{"formula": "Mg2LiNi", "sg": "No. 123", "xc": "DFT-LDA", "lowest optical-branch frequency at the BZ center (negative for an imaginary mode) [cm-1]": 86.65}
{"formula": "V2GaC", "sg": "P63/mmc", "case": "+1.2% uniaxial strain along [11-20]", "xc": "r²SCAN+SOC", "density of electronic states g(E) within roughly 0.2 eV on either side of the Fermi level [states/eV per atom]": 0.564, "strain energy per atom [meV/atom]": 1.520, "uniaxial tensile stress (negative in compression) [GPa]": 3.469}
{"formula": "YCd2SbO6", "sg": "R3", "case": "+0.75% shear strain between [0001] and [11-20]", "xc": "r2SCAN meta-GGA", "remark": "without LO-TO splitting", "top zone-centre optical mode [cm-1]": 711}
{"formula": "Ti2PdN", "sg": "No. 160", "xc": "r2SCAN meta-GGA", "lattice parameter a [angstrom]": 2.966, "lattice parameter c [angstrom]": 19.95, "ρ_calc [g/cc]": 7.086, "average nearest-neighbour interatomic distance [angstrom]": 2.238}
{"formula": "HgTe", "sg": "P42/mnm", "case": "+1.5% biaxial strain in the (001) plane", "xc": "optPBE-vdW", "lowest optical-branch frequency at the BZ center (negative for an imaginary mode) [cm-1]": -26.59}
{"formula": "HfAuSn", "sg": "No. 216", "xc": "GGA-PBEsol", "bulk modulus B [GPa]": 120}
{"formula": "CrB-type TaB", "case": "(001) in-plane biaxial strain of +1.6%", "xc": "MACE-MPA-0 (machine-learned potential)", "remark": "without LO-TO splitting", "top zone-centre optical mode [cm-1]": 550}
{"formula": "LaAgCdP2", "sg": "No. 156", "xc": "HSE06 hybrid DFT", "theoretical direct gap E_g,dir [eV]": 1.533, "harmonic average of the effective mass of holes over crystal directions [mₑ]": 0.243}